Crystal & Space group & Functional & Result \\
\hline
TaPd3Zn2 & P4/mmm, no. 123 & r2SCAN meta-GGA & mean Bader charge (Ta) 1.03 e; mean Bader charge (Pd) -0.64 e; mean Bader charge (Zn) 0.44 e \\
Sr2Cu3Ge5 & Ibam, no. 72 & r2SCAN meta-GGA & mean Bader charge (Sr) 1.38 e; mean Bader charge (Cu) -0.21 e; mean Bader charge (Ge) -0.42 e \\
Y8GaTe4S3 & R-3m, no. 166 & r²SCAN+rVV10 & mean Bader charge (Y) 1.67 e; mean Bader charge (Ga) -2.28 e; mean Bader charge (Te) -1.44 e; mean Bader charge (S) -1.77 e \\
LiCdAsS4 & I-4, no. 82 & r²SCAN+rVV10 & mean Bader charge (Li) 0.88 e; mean Bader charge (Cd) 0.96 e; mean Bader charge (As) 1.22 e; mean Bader charge (S) -0.77 e \\
6H-perovskite Ba3LuIr2O9 & - & r2SCAN meta-GGA & mean Bader charge (Ba) 1.61 e; mean Bader charge (Lu) 2.17 e; mean Bader charge (Ir) 1.81 e; mean Bader charge (O) -1.18 e \\
Li3AlMo2O6(AsO4)2 & P-1, no. 2 & r2SCAN meta-GGA & mean Bader charge (Li) 0.92 e; mean Bader charge (Al) 2.61 e; mean Bader charge (Mo) 2.83 e; mean Bader charge (As) 2.85 e; mean Bader charge (O) -1.20 e \\
RbTlMgBr6 & P312, no. 149 & r²SCAN+rVV10 & mean Bader charge (Rb) 0.86 e; mean Bader charge (Tl) 1.18 e; mean Bader charge (Mg) 1.71 e; mean Bader charge (Br) -0.63 e \\
Ba6MgZn2 & Immm, no. 71 & r2SCAN meta-GGA & mean Bader charge (Ba) 0.79 e; mean Bader charge (Mg) -1.55 e; mean Bader charge (Zn) -1.39 e \\